DFT results

PBEsol run on tetragonal AgIn (space group P4/mmm, no. 123), (100) in-plane biaxial strain of -1% finished: density of states within about 0.2 eV of the Fermi energy = 0.333 states/eV per atom, Fermi velocity averaged over the Fermi surface = 12.00 10⁵ m/s, strain energy = 0.262 meV atom⁻¹, mean biaxial stress (tension positive) = -0.178 GPa
r2SCAN+rVV10 run on γ-GeTe (space group Pnma), +1% biaxial strain in the (001) plane finished: longest Te bond length in the first coordination shell = 3.250 Å, strain along the (001) plane normal = -0.305 %
vdW-DF run on trigonal MoS4Sn (space group P3m1, no. 156), in the unit cell of SnMoSe4 (remark: doubtful) finished: density of states within about 0.2 eV of the Fermi energy = 0.679 states/eV per atom
HSE06@PBE run on MoTe4Br, sheet, -1% uniaxial strain in its plane, at right angles to a shortest lattice vector finished: theoretical smallest valence-to-conduction band gap at the same k-point = 1.535 eV